DFT results

At the DFT (r2SCAN) level, an O atom (bonded to 1 In, 1 Ga and 2 Zn; 2.89 Å from the defect) at interstitial H (charge -1; as H on metal; nearest metals Zn at 1.6 Å, Zn at 1.7 Å, In at 2.3 Å, Ga at 3.3 Å and Zn at 3.5 Å) in amorphous InGaZnO4 of low density (5.53 g/cm³) (remark: such values missed their lab check; a learned potential made the glass; usually not the lowest form at this charge; the sign means little, as η is near 1) shows a nuclear quadrupole coupling constant C_Q of ¹⁷O of 1.69 MHz and a quadrupolar asymmetry of 0.92.